Computed values

When a H interstitial in baddeleyite (zirconia) (charge 0, spin 1/2, about C1 symmetry, nucleus: Zr with 7 O at 2.13 to 2.26 Å and 1 H at 2.36 Å, with the most spin) is calculated with r2SCAN on HSE06 geometries (remark: hardly checked against measurements for such a metal; this charge is never the stable one; the orbital term is left out, and may be large; the isotropic part lacks core polarization; in a test radical the isotropic part was over 25% off the all-electron value), the anisotropic component (A∥ − A_iso)/2 of the ⁹¹Zr hyperfine tensor is -8.69 MHz.

When a missing O atom neighboring Al replacing Hf in monoclinic HZO in Pc (polar orthorhombic phase, Hf and Zr in alternate (001) planes, charge +2, spin 1/2, on the O site with 2 Hf and 2 Zr at a mean 2.19 Å, about C1 symmetry, nucleus: Zr with 6 O at 2.01 to 2.23 Å, 3.22 Å from the atom with the most spin) is calculated with PBEsol on HSE06 geometries (remark: the isotropic part lacks core polarization), the anisotropic component (A∥ − A_iso)/2 of the ⁹¹Zr hyperfine tensor is 0.16 MHz.